Simulation summary

| formula | space group | system | method | remark | result |
|---|---|---|---|---|---|
| monoclinic HfO2 | P21/c | substitutional Si impurity at the Hf site, charge +1, spin 1/2, about C1 symmetry, nucleus: Hf with 7 O at 2.03 to 2.27 Å, 2.15 Å from the atom with the most spin | DD-PBE0 on HSE06 geometries | - | atomic spin population (Voronoi partitioning) -0.003 electrons |
| amorphous SiO2 with 4.1 OH per nm² | - | reaction C2H2N3* + H2O → triazole + OH* at a full inhibitor layer of 1,2,4-triazole (bound by triazole + OH* → C2H2N3* + H2O; 3.4 per nm²), 1.45 nm² cell, gas at 10 Pa | transition-state theory on rev-vdW-DF2//r²SCAN+rVV10 | r2SCAN+rVV10 missed its lab check on layers' densities and losses; one patch of a glass that a learned potential made; the loss may only thin the layer; the slab has a lower form | log10 of the site-normalised net rate (s⁻¹) at 150 °C, parallel reactions not considered 4.5; log10 of the site-normalised net rate (s⁻¹) at 250 °C, parallel reactions not considered 4.0; log10 of the site-normalised net rate (s⁻¹) at 350 °C, parallel reactions not considered 3.5; log10 of the site-normalised net rate (s⁻¹) at 450 °C, parallel reactions not considered 3.1 |
| trigonal Pt2Al3 | P-3m1 | substitutional Al on the Pt sublattice paired with a single Pt vacancy | PBEsol + transition-state theory with r²SCAN vibrations | the same calculation in r2SCAN missed its lab check on diffusion in compounds; a lower path may exist | log10 of the basal-plane defect diffusion coefficient in cm²/s at 300 °C -22.0 |
| SiO2 on relaxed Si0.5Ge0.5(001) | - | Si atom (bonded to 4 O at 1.59 to 1.62 Å; 5.9 Å into the amorphous SiO2 from the interface) in a stack | hybrid DFT (HSE06) | one small model of the interface; the alloy is an ordered stand-in | ground-state IAO charge of Si 1.85 e |
| gas-phase reaction GeH3Cl → GeH2Cl + H | - | - | CCSD(T)//PBE0-D3(BJ) | - | bond dissociation enthalpy (BDE) at 298 K 351.9 kJ/mol |
| ScRh3 | Pm-3m | - | DFT (PBEsol) | not checked against measurements | (ħω_p)² 35.6 eV² |
| Si impurity in the Σ19 (116)[1-10] symmetric tilt boundary of bcc molybdenum | - | solute concentration per unit boundary area: 1.63 nm⁻² | RPBE | the same calculation in r2SCAN missed its lab check | segregation energy at the most stable site, relative to the most stable site in bulk Mo (negative = bound) -1.49 eV |
| Ge(100)-(2×1):Cl with one Cl on each dimer atom | - | etch step (*Ge)2GeCl2 + Cl(g) → (*Ge)GeCl3 + *Ge• (Cl• breaking the Ge-Ge back bond; once the site has reacted with 1 Cl2), 1.28 nm² surface cell | r²SCAN+rVV10 | includes the strain of a crowded layer; the path was followed in a higher electronic state; without the halogen atom's spin-orbit coupling | zero-point energy correction to the reaction energy, from separated reactants to product 0.03 eV |
| rutile GeO2 | P42/mnm | substitutional Mo impurity at the Ge site, charge +2, atom: Ge with 6 O at 1.82 to 1.94 Å, 3.0 Å from the defect | HSE06 ΔSCF on r²SCAN geometries | such values missed their lab check | Ge 2p core-level shift relative to the perfect crystal 0.82 eV |
| amorphous In2O3 | - | In atom (bonded to 6 O; 2.78 Å from the defect) at interstitial H (charge -1; as a hydroxyl; nearest metals In at 2.7 Å, In at 2.7 Å, In at 2.8 Å, In at 3.0 Å and In at 3.1 Å) | LAK on r²SCAN geometries | such values missed their lab check, which had only other elements; a learned potential made the glass; it may ionize in a larger cell; metals trap two of the electrons, and in HSE06 such forms are almost never as stable as charge +1 | ¹¹⁵In quadrupolar coupling constant C_Q -222 MHz |
| CpRh(η4-C4H6)/CH3CH2OH thermal ALD process for Rh on Rh(111) | - | doses: 10 Pa for 2 s then 100 Pa for 10 s, with 5 s purges | a mean-field microkinetic model on rev-vdW-DF2 (worse than guessing on published processes) | this model missed its lab check; the precursor already loosens a ligand as it lands; the model has no sink for the precursor's carbon, so any that stays limits growth; no growth of Rh, with solid C favoured; that may be false, as this functional puts deposition too far uphill | net areal density of Rh atoms added per cycle at 100 °C 0.00 atoms/nm²; net areal density of Rh atoms added per cycle at 200 °C 0.00 atoms/nm²; net areal density of Rh atoms added per cycle at 300 °C 0.00 atoms/nm² |
| CO* → C* + O* on O-precovered Ru(0001) (11.8 O/nm²) | - | surface cell area 1.02 nm² | harmonic transition-state theory on rev-vdW-DF2 | this method missed its lab check on clean surfaces' barriers | log10 of the rate constant of the forward reaction in s⁻¹ at 200 °C -29.2; log10 of the rate constant of the forward reaction in s⁻¹ at 300 °C -22.1; log10 of the rate constant of the forward reaction in s⁻¹ at 400 °C -17.1; log10 of the reverse rate constant in s⁻¹ at 300 °C, per site at unit coverages -1.3; base-10 logarithm of the reaction probability per incident gas molecule at 300 °C, if not blocked by the layer -24.0 |